DFT results

crystal & symmetry & system & functional & remark & result \\
\hline
ZnInGaO₄ & R3m & Re at the Ga position (Re_Ga) & HSE06 & spin-orbit coupling matters here, and is left out; less sure for a partly filled d or f shell; the host's gap may be too narrow & transition level above valence band (+1/0) 2.81 eV; transition level below conduction band (+1/0) 0.23 eV \\
atomic Br adsorbed on N-terminated ε-TaN(10-11) & - & - & optB88-vdW//rev-vdW-DF2 & the same calculation in rev-vdW-DF2 missed its lab check & adsorption energy (negative if bound) -4.32 eV; formation energy (against HBr(g) and H2(g)) -2.69 eV \\
W(NtBu)2(NMe2)2 adsorbed on Ru(0001), with a quarter layer of O in hcp hollows (2×2) & - & molecular adsorption, coverage 0.57 nm⁻² & r²SCAN+rVV10 & - & net Bader charge on the adsorbate 0.26 e; work function change on adsorption -1.51 eV \\
Mo & Im3̄m & N atoms randomly occupying interstitial sites, N_defects/N_sites = 3.0/100 & PBEsol & - & density 10.4 g/cm³; volume change from the perfect crystal with as many sites (uncertain by 0.5 points or more) 1.5 % \\
AlN & P6₃mc & ordered Mg-for-Al substitution (1 per 8 Al sites), B4 parent lattice, cell formula Al₇MgN₈, cell symmetry P3m1, total charge 0, tensile axis [0001], uniaxial stress conditions & r2SCAN & - & volume change (at 14.2% tensile strain) 10.4 %; volume change (at 14.7% tensile strain) 10.9 %; volume change (at 15% tensile strain) 11.1 %; volume change (at 15.3% tensile strain) 11.5 % \\
wurtzite BeO & - & O monovacancy (V_O), charge state +2 & r2SCAN & such values missed their lab check & initial-state O 1s binding-energy shift from the perfect crystal (mean over 3 atoms 2.7 Å from the defect's centre, the 3rd highest in value of 3 sorts there) 1.37 eV; initial-state O 1s binding-energy shift from the perfect crystal (mean over 8 atoms 2.7 Å from the defect's centre, the 2nd highest in value of 3 sorts there) 1.49 eV; initial-state O 1s binding-energy shift from the perfect crystal (one atom 2.7 Å from the defect's centre, the highest in value of 3 sorts there) 1.54 eV \\
gaseous IrH(SiH3)Cl(CO)2 & - & - & ωB97X-D3(BJ) & - & dipole moment 2.86 D \\
the gas-phase reaction Ti2F8 → 2 TiF4 & - & - & optB88-vdW//PBE0-D3(BJ) & not checked against measurements & dissociation enthalpy at 298 K 22.1 kJ/mol \\
dissociative electron attachment to gas-phase La(SH)₃ producing La(SH)₂⁻ and SH & - & - & PBE0-D3(BJ)//ωB97X-D3(BJ) & not checked against measurements; a ground state's spin is unsure & thermochemical threshold energy at 0 K 2.87 eV \\
amorphous SiO2 with 4.1 OH per nm² & - & tetrakis(ethylmethylamido)hafnium adsorbed on a full inhibitor layer of (dimethylamino)trimethylsilane (bound by SiMe3(NMe2) + H* → SiC3H9* + C2H7N; 2.8 per nm²), 1.45 nm² cell, gas at 10 Pa & transition-state theory on rev-vdW-DF2//r²SCAN+rVV10 & not checked against measurements; one patch of a glass that a learned potential made; the slab has a lower form; with estimated vibrations & log10 of the equilibrium fractional coverage by the intact molecule, ignoring reactions (250 °C) -11.5 \\
single N-for-O substitution in an amorphous oxide with cation composition In:Ga:Zn = 2:3:1 & - & - & r2SCAN & a learned potential made the glass; not checked against measurements, and a related check on crystals missed; the sites that gave a value needn't be typical & standard deviation over sites of the reaction energy of filling the O vacancy (from ½N2, charge 0 when empty and -1 when filled, Fermi level at the conduction band minimum) 0.61 eV; standard deviation over sites of the reaction energy of filling the O vacancy (from ½N2, charge +2 when empty and -1 when filled, Fermi level at the conduction band minimum) 0.87 eV \\
an O vacancy with added NH near the interface of amorphous HfO2 on amorphous In2O3 & - & 1.0 Å into the amorphous HfO2 from interface 1 & HISS & one site in one model; the passivant doesn't stay bonded at the defect; its depth differs with its charge; the same calculation in HSE06 missed its lab check & transition level above valence band of amorphous In2O3 (+4/+3) 1.77 eV; transition level above valence band of amorphous In2O3 (+3/+1) 1.97 eV \\
isolated O⁰–Sb⁰ atom pair & - & lowest electronic state found, unrestricted calculation & scalar-relativistic CCSD(T) & unlike r2SCAN's & net number of unpaired spins (1 Å apart) 1 \\
OH-covered Si-terminated PtSi(011) (cell axes b < a < c) & - & simulation cell of 1.58 nm² in the surface plane & rev-vdW-DF2 & lies above a mixture of thinner and denser layers in rev-vdW-DF2 & work function (2.5 per nm²) 4.77 eV; mean Bader charge per adsorbate (2.5 per nm²) -0.79 e \\
the reaction CH2* → CH* + H* on Al/Co-terminated CoAl(110) & - & - & harmonic transition-state theory on rev-vdW-DF2 & this method missed its lab check on barriers & log10 of the forward rate constant in s⁻¹ (200 °C) 12.9; log10 of the forward rate constant in s⁻¹ (300 °C) 12.9; log10 of the forward rate constant in s⁻¹ (400 °C) 13.0; log10 of the backward rate constant in s⁻¹ (300 °C, per site at unit coverages) 7.0 \\
gaseous GaH3(NCMe) & - & name: (acetonitrile)trihydridogallium & r²SCAN-D4//ωB97X-D3(BJ) & not checked against measurements & vertical ionization energy 9.43 eV; adiabatic ionization energy 8.45 eV; adiabatic electron affinity 0.41 eV; anion vertical detachment energy 1.84 eV \\
elementary step COOH* + * → COH* + O* on Co(0001) & - & - & rev-vdW-DF2 & - & O-C distance in the transition state (breaking bond) 1.75 Å; magnitude of the transition state's imaginary frequency (rigid slab) 508 cm-1; net Bader charge on the adsorbate in the transition state -0.93 e; zero-point correction to the forward barrier -0.08 eV \\
Si₄₀C₄₄H₆₀ model of a-SiC:H at 42 at% H & - & reaction Si-H + NH3 → Si-NH2 + H2 of one molecule with one Si-H bond, at one 1.49 Å bond picked as typical, with the attacked Si bonded to 1 H, 2 C and 1 Si, and the leaving H to 1 Si, in the product & r²SCAN+rVV10 & the glass is a bond-switching model & distance from the attacked Si to the molecule's N 1.72 Å \\
organosilicate glass (SiCOH) with CH2 as a quarter of its bridges (modelled as Si32C16O48H32) & - & one Ne atom, at one cell's bottleneck, in a ring of 8 Si, 2 C and 6 O atoms, centred 2.15 Å from the nearest atom of the undisturbed glass, closest contact Ne to H 2.24 Å, at the transition state & r²SCAN+rVV10 & the glass is a bond-switching model & harmonic wavenumber of the guest with the glass held still (highest mode) 260 cm-1; harmonic wavenumber of the guest with the glass held still (2nd highest mode) 170 cm-1 \\
alpha-Si₃N₄ & - & In at the Si position (In_Si), Wyckoff 6c, CN = 4 (N), d_avg = 1.74 Å, growth conditions minimizing the formation energy, with μ_In − μ_In(element) = 0 eV and μ_Si − μ_Si(element) = -1.6 eV & r²SCAN with HSE06 band edges + a polaron self-interaction correction & not converged with the cell's size; not checked against measurements & formation energy with Fermi level at valence band top (charge 0) 4.48 eV \\
gas-phase reaction AsH2(NHMe) → AsH + MeNH2 & - & - & CCSD(T)//PBE0-D3(BJ) & not checked against measurements & reaction enthalpy at 298 K 120.7 kJ/mol \\
Ta₆Ga₅ & P6₃/mmc & cell and coordinates from the r²SCAN meta-GGA & HSE06 + Boltzmann transport with a constant relaxation time & the same calculation in r2SCAN missed its lab check on Hall coefficients for a constant mean free path & ordinary weak-field Hall coefficient at 295 K (negative if electron-like) (field along a) 9.94 ×10⁻¹⁰ m³/C; ordinary weak-field Hall coefficient at 295 K (negative if electron-like) (field along c) 6.16 ×10⁻¹⁰ m³/C; ordinary weak-field Hall coefficient at 295 K (negative if electron-like) (averaged over directions) 8.68 ×10⁻¹⁰ m³/C \\
Si3Ge (P-4m2) with Sb on 12.5% of the Ge sites (1.5×10²¹ cm⁻³) & - & ordered alloy, periodic array of neutral dopants, at the undoped r2SCAN lattice, no spin-orbit coupling & LAK on r²SCAN geometries & the same calculation in HSE06 missed its lab check; the sampled k-points may miss some valleys & optical effective mass (undoped host with as many electrons in jellium) 0.473 m_e; unscreened plasma energy (undoped host with as many electrons in jellium) 2.10 eV \\
Pt & Fm3̄m & mode I cleavage on (110), stepped cleavage surface, 2.79 Å × 7.88 Å surface cell & r²SCAN+rVV10 on r²SCAN geometries & not checked against measurements & relaxed work of separation (both faces together, for the lowest structure found in r2SCAN) 4.66 J/m² \\
bare W(110) & - & reaction Hf(OtBu)4 → Hf(OtBu)3* + OtBu* (Hf(OtBu)4 = tetrakis(tert-butoxo)hafnium) at a full inhibitor layer of pyridine (bound by pyridine → C5H4N* + ½ H2; 4.7 per nm²), less one molecule per cell,, 1.48 nm² cell, gas at 10 Pa & transition-state theory on rev-vdW-DF2//r²SCAN+rVV10 & not checked against measurements; from a constrained structure, not a true saddle; the inhibitors move aside, over an unknown barrier; with estimated vibrations & log10 of the rate constant of the reaction from the adsorbed state in s⁻¹ (250 °C) -24.6 \\
Si(100)-(2×1) with every dimer capped by one OH and one H, the OH groups aligned on one side of the row & - & C atom (in C5H9N2, which has no bond to the surface; bonded to H and 2 N) of reacted 1,3-dimethylimidazol-2-ylidene (turned into C5H9N2 (with H from the slab, with no bond to the surface)), coverage = 0.85/nm2 & r²SCAN on r²SCAN+rVV10 geometries & other products may be lower; less sure, as electrons probably drifted into a level that the hole pulls down & Bader charge of C (with the core hole, counting its charge) -0.16 e; adsorbate's gain of Bader electrons with the core hole (which overstates the charge transfer) 0.13 \\
iPrOH adsorbed on bare monoclinic WO3(001) & - & coverage 0.92 per nm², intact & r²SCAN+rVV10 & distant slab atoms move, so it may depend on the cell's size & adsorption energy (negative if bound) -1.52 eV \\
gaseous SF3 & - & name: sulfur trifluoride & CCSD(T)//ωB97X-D3(BJ) & not checked against measurements & vertical ionization energy 11.17 eV; vertical electron affinity 2.19 eV; anion vertical detachment energy 3.50 eV \\
MgO & Fm3̄m & B at the Mg position (B_Mg), 1×10²⁰ cm⁻³ neutral defects, each with 1 unpaired electron and boron relaxed off-center & HSE06 (partly with r²SCAN force constants) + T-matrix and Boltzmann transport & the same calculation in r2SCAN missed its lab check; leaves out scattering by the defect's spin or reorientation & mean phonon-defect scattering rate from the force-constant change alone (2 THz) 0.65 ns⁻¹; mean phonon-defect scattering rate from the force-constant change alone (3 THz) 3.5 ns⁻¹; mean phonon-defect scattering rate from the force-constant change alone (4 THz) 14 ns⁻¹; mean phonon-defect scattering rate from the force-constant change alone (6 THz) 180 ns⁻¹; mean phonon-defect scattering rate from the force-constant change alone (8 THz) 150 ns⁻¹; mean phonon-defect scattering rate from the force-constant change alone (12 THz) 190 ns⁻¹ \\
extra Cl atom at an interstitial site in an amorphous HfO₂ stack between TiN(001) electrodes, O-enriched by 5.2 per nm² & - & 2.3 Å from the terminating plane of the electrode at interface 1, density per area 8.6×10¹³ cm⁻² & HSE06 & one site in one model; the defect moves or rebonds away from this site; includes a wider rearrangement of the stack; not checked against measurements & formation energy at the electrode's Fermi level (against Cl2 molecules) 0.62 eV \\
NiAl & Pm3̄m & Sᵢ migration & r²SCAN+rVV10 on rescaled r²SCAN geometries & not checked against measurements; the small cell strains the saddle, raising its energy & migration barrier for diffusion in three dimensions (without zero-point energy) 0.42 eV; migration barrier for diffusion in three dimensions (with zero-point energy from r2SCAN) 0.40 eV \\
amorphous In-Ga-Zn oxide (In:Ga:Zn = 1:1:2) & - & O atom (neighbours Ga at 1.82 Å (which has 4 O), Ga at 1.86 Å (4 O), Zn at 2.03 Å (4 O)), defect-free, quenched sample 5 & r²SCAN ΔSCF & not checked against measurements; a learned potential made the glass & core-level O 1s binding-energy shift (relative to its element's mean in the defect-free film) 0.72 eV \\